Mg₃Cr₂Si₃O₁₂ (Ia3̄d) was studied in r2SCAN+U (remark: the crystal is unstable), where its energy released on reaction with ice equals 2.05 eV per molecule.
Within DFT-r2SCAN, BeAl₂C₂ (R3m) is found to have a magnetic moment per atom of 0.00 μ_B/atom.
ilmenite-type ZnTiO₃ (R3̄) was studied in r2SCANh, where its ε∞ equals 4.95, its frequency of the lowest Γ-point optical mode equals 140 cm⁻¹ and its highest zone-centre phonon wavenumber with the longitudinal-optical (LO) correction equals 786 cm⁻¹.
Within a learned potential, harmonic, on a structure that the potential relaxed and DFT didn't, Ta₃W₂B₁₂ (R3̄m) is found to have a lowest zone-center optical phonon frequency (MLIP, imaginary shown as negative) of 135 cm⁻¹, a ML-potential frequency of the top Gamma-point phonon excluding the LO shift of 917 cm⁻¹, a lowest vibrational wavenumber among modes that double the unit cell (machine-learned force field, negative when imaginary) of 95 cm⁻¹, a MLIP minimum phonon frequency ω_min (negative if imaginary, otherwise 0) of 0 cm⁻¹, a phonon ω_max (MLIP) of 929 cm⁻¹ and an average vibrational frequency calculated with a machine-learned force field of 503 cm⁻¹.
LiSrAlF₆ (P3̄1c) was studied in DFT-r2SCAN, where its bulk modulus equals 66 GPa.
Cs₂TlGe₃F₉ (P1) was studied in DFT-r2SCAN, where its G equals 6 GPa and its E-modulus equals 16 GPa.
Within r2SCAN+rVV10, the (103) surface of AgZn2InTe4 (I-4) is found to have a surface energy σ of 0.49 J/m^2.
Within DFT-HSE06, Ca₇Ge₄Cl₂₈ (P1̄) is found to have a calculated smallest direct gap of 5.03 eV.
Ta (P6/mmm) was studied in DFT-r2SCAN (remark: the magnetic order is undecided), where its maximum local magnetic moment equals 0.07 μ_B, its net magnetization equals 0.02 T, its magnitude of the spin polarisation P at the Fermi energy equals 6 % and its energy change from FM to the most stable non-FM ordering equals 0.2 meV per magnetic atom.
Within full matrix elements in PBEsol, on HSE06's bands, wurtzite AlP (carriers: electrons) is found to have an electron mobility μe (full matrix elements) of 310 cm2/V·s.
LaZnSi (P6̄m2) was studied in anisotropic Eliashberg theory in r2SCAN, where its Tc (anisotropic Eliashberg, r2SCAN) equals 2.3 K.
A (0001) slab of KCu₃Se₂ (P3̄m1) was studied in r2SCAN+rVV10, where its IP equals 3.32 eV.
The (10-10) surface of Sc3SiN2 (P63/mmc) was studied in DFT-r2SCAN, where its surface energy σ equals 1.38 J/m^2.
ScHfN2 (R-3m) was studied in DFT-r2SCAN, where its rms Fermi velocity equals 9.43 10⁵ m/s, its plasma frequency for light polarized along a equals 6.51 eV, its plasma frequency along the b axis equals 6.51 eV and its c-axis plasma energy ħω_p equals 6.86 eV.
Within DFT-r2SCAN, KAuGe (P2₁3) is found to have a G of 13 GPa and an E-modulus of 35 GPa.
ZnAl₃ (Pm3̄m) was studied in DFT-r2SCAN, where its bulk modulus equals 89 GPa.
Within a learned potential, quasi-harmonic to first order, on a structure that the potential relaxed and DFT didn't, Cu₆Mn₁₃Al₅Te₂₄ (C222) is found to have a MLIP-predicted c-axis CTE at 300 K of 0.9 10⁻⁶/K.
Hf3NbRe3Os (P4mm) was studied in r2SCAN+rVV10, where its magnetic moment per atom equals 0.00 μ_B/atom.
Ge₂SeS (R3̄m) was studied in DFT-HSE06, where its cell volume per atom equals 20.9 Å3/atom.
Within DFT-r2SCAN, GaP₃N₆ (I4̄2d) is found to have a crystallographic density Dx of 3.84 g cm⁻³, an E_compound − E_competing phases of -1 meV/atom and a cohesive energy per atom of 4.65 eV per atom.
Experimentally, AgI (P63mc) has a band gap of 2.8 eV (wurtzite, 300 K). Within DFT-r2SCAN, beta-AgI (P6₃mc) is found to have a calculated smallest direct gap of 1.86 eV.
Within r2SCAN+U, Cs₂TlCuO₂ (C2/c) is found to have a G of 8 GPa and an E-modulus of 21 GPa.
Within r2SCAN+rVV10, Na₂NbN₂ (R3̄m) is found to have a crystallographic density Dx of 3.64 g cm⁻³, an E_compound − E_competing phases of 69 meV/atom, a cohesive energy per atom of 4.49 eV per atom and an electronic density of states at the Fermi level N(EF) of 0.28 per eV per atom.
Within DFT-r2SCAN, Cr₄TiMoN₆ (Pmmn) is found to have an enthalpy of formation of -0.97 eV per atom.